DFT results

PbHgAsBr (R3m)
functional: PET-OMAD-S (machine-learned potential)
lowest optical phonon at the zone centre (negative if imaginary): 21.32 cm⁻¹